Computed values

Within HSE06 on r2SCAN geometries, an O atom (bonded to 3 In at 2.10 to 2.24 Å) in amorphous multicomponent oxide with In, Ga and Zn cations in a mole ratio of 3:1:2 (quenched, defect-free, sample ID 1) (remark: such values missed their lab check; a learned potential made the glass) is found to have a C_Q(¹⁷O) of 5.02 MHz.

An O vacancy holding one H (charge 0; as H on metal; the missing O was bonded to 2 In and 2 Zn; nearest metals In at 2.1 Å, Zn at 2.4 Å, In at 2.4 Å, Zn at 2.6 Å and Ga at 4.1 Å) in underdense amorphous InGaZnO₄ of density 5.24 g/cm³ was studied in HSE06 on r2SCAN geometries (remark: not checked against measurements; a learned potential made the glass; this form is never the stable one in HSE06), where its standard deviation σ of the entire In, Ga and H hyperfine pattern in ESR equals 582.3 mT, its RMS field spread σ_B of the whole In, Ga and H EPR hyperfine pattern about its center of gravity (largest single-nucleus contribution excluded) equals 87.8 mT and its PR_spin (fraction of cell, ≈170 atoms) equals 0.033.

PtIn (C2/m) (structure optimized with r2SCAN, axes chosen so that a > c > b) was studied in r2SCAN + Boltzmann transport with a constant mean free path (remark: not checked against measurements), where its relative resistivity change in a transverse magnetic field (orbital effect, averaged over three axes, B times mean free path of 100 T nm) equals 2.3 %, its relative resistivity change in a transverse magnetic field (orbital effect, averaged over three axes, B times mean free path of 1000 T nm) equals 57 %, its ordinary (orbital) longitudinal magnetoresistance averaged over three axes at a field–mean-free-path product of 100 T nm equals 1.4 % and its ordinary (orbital) longitudinal magnetoresistance averaged over three axes at a field–mean-free-path product of 1000 T nm equals 30 %.

Within LAK on r2SCAN geometries, an O atom (bonded to 1 In, 1 Ga and 2 Zn; 2.81 Å from the defect) at an O vacancy (charge +2; the missing O was bonded to 1 In and 3 Zn; nearest metals Zn at 2.2 Å, In at 2.4 Å, Zn at 2.8 Å, Ga at 3.0 Å and Zn at 3.0 Å) in amorphous multicomponent oxide with In, Ga and Zn cations in a mole ratio of 1:3:6 (remark: such values missed their lab check; a learned potential made the glass) is found to have a C_Q(¹⁷O) of -2.79 MHz.

Interstitial N in diamond cubic Si (Fd-3m) (charge 0, spin 1/2, about Cs symmetry, nucleus: Si with 1 N at 1.77 Å and 3 Si at 2.33 to 2.46 Å, 3.01 Å from the atom with the most spin) was studied in r2SCAN on HSE06 geometries, where its Voronoi atomic spin population ρ equals 0.016 electrons.

An H atom (neighbours Zn at 1.78 Å (which has 5 O); nearest O at 2.14 and 2.38 Å) with the most spin in its sphere at interstitial H (charge 0; as H on metal; nearest metals Zn at 1.8 Å, Ga at 2.7 Å, Zn at 2.9 Å, In at 2.9 Å and In at 3.2 Å) in amorphous multicomponent oxide with In, Ga and Zn cations in a mole ratio of 1:1:2 was studied in LAK on r2SCAN geometries (remark: a learned potential made the glass; the structure isn't a minimum in HSE06; this form is never the stable one in HSE06), where its one-third of the trace of the ¹H hyperfine tensor equals 1081 MHz, its ¹H A-tensor principal value (smallest by absolute value) equals 1077 MHz, its principal ¹H hyperfine coupling constant of intermediate magnitude equals 1083 MHz and its ¹H hyperfine coupling tensor principal component (largest in magnitude) equals 1085 MHz.

Within rev-vdW-DF2, the reaction Al(CH3CH(CH2)CH3)2(acac)* → Al(CH3CH(CH2)CH3)2* + acac* on Al-terminated RuAl(100) (acac: acetylacetonate) (remark: this method missed its lab check; a lower path, on which other bonds change too, may exist; a much lower path may exist; no saddle, and the path may rise further) is found to have an activation energy along the proposed path, from the adsorbed reactant of 2.52 eV and a maximum energy along the proposed reaction path, relative to the gas-phase reactant of -0.39 eV.

Within ωB97M-V without VV10//ωB97X-D3(BJ), gaseous As(SH)2 (name: bis(sulfanyl)arsenic) (remark: not checked against measurements) is found to have an isotropic static electronic polarizability of 11.6 Å^3.